DFT results

HSE06 on r2SCAN+rVV10 geometries gives Sc-substituted AlN in the rocksalt structure (Sc cation-site fraction 25%) (0 GPa, Al36Sc12N48 quasirandom supercell, single configuration) (remark: not checked against measurements) a valence band offset relative to the wurtzite phase (anion-aligned) of 1.11 eV and a conduction-band offset relative to the wurtzite phase, aligned at the anions of -0.76 eV. HSE06 on r2SCAN+rVV10 geometries gives layered hexagonal phase of GaN containing zinc at 4.17% and titanium at 4.17% of the cation sites, constrained to stay flat (0 GPa, Ga44Zn2Ti2N48 quasirandom supercell, single configuration) (remark: not checked against measurements) a valence band offset relative to the wurtzite phase (anion-aligned) of 0.42 eV and a conduction-band offset relative to the wurtzite phase, aligned at the anions of -0.01 eV. HSE06 on r2SCAN+rVV10 geometries predicts that layered hexagonal phase of AlN containing calcium at 8.33% and vanadium at 4.17% of the cation sites, constrained to stay flat (0 GPa, Al42Ca4V2N48 quasirandom supercell, single configuration) (remark: not checked against measurements) has a valence band offset relative to the wurtzite phase (anion-aligned) of 0.53 eV and a conduction-band offset relative to the wurtzite phase, aligned at the anions of -0.26 eV. HSE06 on r2SCAN+rVV10 geometries gives Ga0.75Sc0.25N, layered hexagonal, buckling suppressed by constraint, Al dopant on 16.7% of cation sites (0 GPa, Ga28Sc12Al8N48 quasirandom supercell, single configuration) (remark: not checked against measurements) a valence band offset relative to the wurtzite phase (anion-aligned) of 0.92 eV and a conduction-band offset relative to the wurtzite phase, aligned at the anions of -0.03 eV. HSE06 on r2SCAN+rVV10 geometries gives Be-substituted ZnO in the rocksalt structure (Be cation-site fraction 4.17%) (0 GPa, Zn46Be2O48 quasirandom supercell, single configuration) (remark: not checked against measurements) a valence band offset relative to the wurtzite phase (anion-aligned) of 0.05 eV and a conduction-band offset relative to the wurtzite phase, aligned at the anions of 0.22 eV. HSE06 on r2SCAN+rVV10 geometries predicts that the layered hexagonal polymorph of ZnO (kept unbuckled) with magnesium on 25% of all metal sites (those of one basal plane filled before the adjacent plane is started) (no external stress, supercell composition Zn36Mg12O48) (remark: not checked against measurements) has a valence band offset relative to the wurtzite phase (anion-aligned) of 0.18 eV and a conduction-band offset relative to the wurtzite phase, aligned at the anions of 0.07 eV. HSE06 on r2SCAN+rVV10 geometries gives layered hexagonal phase of AlN containing magnesium at 16.7% and hafnium at 16.7% of the cation sites, constrained to stay flat (0 GPa, Al32Mg8Hf8N48 quasirandom supercell, single configuration) (remark: not checked against measurements) a valence band offset relative to the wurtzite phase (anion-aligned) of 0.58 eV and a conduction-band offset relative to the wurtzite phase, aligned at the anions of -0.59 eV. HSE06 on r2SCAN+rVV10 geometries predicts that zinc blende AlN with Zn on 6.25% of the cation sites and compensating vacancies on 2.08% of the N sites (stress-free, one quasi-random Al45Zn3N47 cell) (remark: not checked against measurements) has a valence band offset relative to the wurtzite phase (anion-aligned) of 0.06 eV and a conduction-band offset relative to the wurtzite phase, aligned at the anions of -0.35 eV. HSE06 on r2SCAN+rVV10 geometries predicts that zb-GaN:Sc with Sc on 33.3% of cation sites (0 GPa, Ga32Sc16N48 quasirandom supercell, single configuration) (remark: not checked against measurements) has a valence band offset relative to the wurtzite phase (anion-aligned) of -0.12 eV and a conduction-band offset relative to the wurtzite phase, aligned at the anions of -0.13 eV. HSE06 on r2SCAN+rVV10 geometries predicts that O-doped layered hexagonal GaN, held flat, with O on 12.5% of anion sites and 4.17% of cation sites vacant for compensation (no external stress, supercell composition Ga46N42O6) (remark: not checked against measurements) has a valence band offset relative to the wurtzite phase (anion-aligned) of -0.14 eV and a conduction-band offset relative to the wurtzite phase, aligned at the anions of -0.07 eV. HSE06 on r2SCAN+rVV10 geometries gives rock salt AlN with Zn on 33.3% of the cation sites and V on 16.7% of the cation sites (stress-free, one quasi-random Al24Zn16V8N48 cell) (remark: not checked against measurements) a valence band offset relative to the wurtzite phase (anion-aligned) of -0.28 eV and a conduction-band offset relative to the wurtzite phase, aligned at the anions of 0.09 eV. HSE06 on r2SCAN+rVV10 geometries predicts that zb-AlN:Sc with Sc on 45.8% of cation sites (0 GPa, Al26Sc22N48 quasirandom supercell, single configuration) (remark: not checked against measurements) has a valence band offset relative to the wurtzite phase (anion-aligned) of -0.33 eV and a conduction-band offset relative to the wurtzite phase, aligned at the anions of -0.54 eV. HSE06 on r2SCAN+rVV10 geometries gives zb-AlN:Mg,Ti with Mg on 8.33% and Ti on 8.33% of cation sites (0 GPa, Al40Mg4Ti4N48 quasirandom supercell, single configuration) (remark: not checked against measurements) a valence band offset relative to the wurtzite phase (anion-aligned) of 0.21 eV and a conduction-band offset relative to the wurtzite phase, aligned at the anions of 0.02 eV. HSE06 on r2SCAN+rVV10 geometries gives Yb-substituted GaN in the rocksalt structure (Yb cation-site fraction 8.33%) (0 GPa, Ga44Yb4N48 quasirandom supercell, single configuration) (remark: not checked against measurements; 4f levels left out) a valence band offset relative to the wurtzite phase (anion-aligned) of 0.37 eV and a conduction-band offset relative to the wurtzite phase, aligned at the anions of -1.01 eV. HSE06 on r2SCAN+rVV10 geometries gives column-ordered Sc-substituted GaN (25% of cations, whole columns along c) in the layered hexagonal structure with the buckling fixed at zero (no external stress, supercell composition Ga36Sc12N48) (remark: not checked against measurements) a valence band offset relative to the wurtzite phase (anion-aligned) of 0.81 eV and a conduction-band offset relative to the wurtzite phase, aligned at the anions of -0.17 eV. HSE06 on r2SCAN+rVV10 geometries predicts that layered hexagonal (held flat) GaN with Zn on 25% of the cation sites and Zr on 25% of the cation sites (stress-free, one quasi-random Ga24Zn12Zr12N48 cell) (remark: not checked against measurements) has a valence band offset relative to the wurtzite phase (anion-aligned) of 0.41 eV and a conduction-band offset relative to the wurtzite phase, aligned at the anions of -0.03 eV.